monoclinic HfO2 (P21/c), Al on Hf's site next to Nb on Hf's site, charge +1, spin 1/2, about C1 symmetry, nucleus: Hf with 7 O at 2.03 to 2.28 Å, 2.28 Å from the atom with the most spin by PBEsol on HSE06 geometries (remark: a lower, rearranged state exists; the isotropic part lacks core polarization) => A_iso(¹⁷⁷Hf) -12.6 MHz, dipolar ¹⁷⁷Hf hyperfine coupling constant T (A∥ = a_iso + 2T) -0.49 MHz